DFT results

With AM05, we obtain for the (11$\bar{2}$0) facet of Mo$_2$VTiN$_4$ (space group P3m1, no. 156) (film thickness 4.2 Å) a density of states N(E) averaged over approximately E$_F$ ± 0.2 eV of 0.515 states/eV per atom.

With optPBE-vdW, we obtain for a (110) film of GaSnBi (about 12 Å thick, with In for the outermost Ga) a density of states N(E) averaged over approximately E$_F$ ± 0.2 eV of 0.496 states/eV per atom.

With r²SCAN+D3(BJ)-ATM, we obtain for the (11$\bar{2}$0) facet of IrO$_3$ (space group R$\bar{3}$c, no. 167) (film thickness 7.2 Å) a density of states N(E) averaged over approximately E$_F$ ± 0.2 eV of 0.490 states/eV per atom.

With PBEsol, we obtain for the (100) surface of SrAgZnSi2 (space group I-4m2) (6.4 Å film) a density of states N(E) averaged over approximately E$_F$ ± 0.2 eV of 0.454 states/eV per atom.